Sc<sub>6</sub>AlSn [P4/mmm]
functional: DFT-HSE06
electronic density of states near the Fermi level (within about 0.2 eV): 1.326 states/eV per atom

Mg<sub>2</sub>Cu<sub>3</sub>S<sub>4</sub>Te [R3m], uniaxial strain ∥ [0001]: +3%, transverse dimensions constant
functional: DFT (LDA)
electronic density of states near the Fermi level (within about 0.2 eV): 0.598 states/eV per atom
E<sub>strain</sub>: 6.195 meV atom⁻¹
longitudinal stress in uniaxial tension (+) or compression (−): 3.233 GPa

TaRu<sub>2</sub>Al<sub>3</sub> [P4mm]
functional: DFT-r2SCAN
electronic density of states near the Fermi level (within about 0.2 eV): 0.330 states/eV per atom
polarization-averaged intraband plasma energy: 2.896 eV
intraband plasma frequency ω<sub>p</sub> (E ∥ ab): 3.265 eV
Drude plasma frequency for light polarized along c: 1.960 eV
product of resistivity and electron mean free path, averaged over directions: 22.79 10⁻¹⁶ Ω m²
in-plane ρ<sub>0</sub> × λ (⊥ c): 18.18 10⁻¹⁶ Ω m²

ZrInAl<sub>2</sub> [P4/mmm]
functional: optB88-vdW
electronic density of states near the Fermi level (within about 0.2 eV): 0.523 states/eV per atom

AuAgIn<sub>3</sub>Sn [Pmm2], at a pressure of 4.5 GPa
functional: DFT-HSE06
electronic density of states near the Fermi level (within about 0.2 eV): 0.272 states/eV per atom

C15 TiCr<sub>2</sub>, +3% (001) biaxial strain, out-of-plane dimension fixed
functional: DFT-HSE06
electronic density of states near the Fermi level (within about 0.2 eV): 0.344 states/eV per atom
E<sub>strain</sub>: 33.63 meV atom⁻¹
mean biaxial stress (tension positive): 13.04 GPa

ditungsten boride [I4/mcm]
functional: DFT (LDA)
electronic density of states near the Fermi level (within about 0.2 eV): 0.568 states/eV per atom

Sn4PbGeSi2 [Cm]
functional: DFT (LDA)
electronic density of states near the Fermi level (within about 0.2 eV): 0.075 states/eV per atom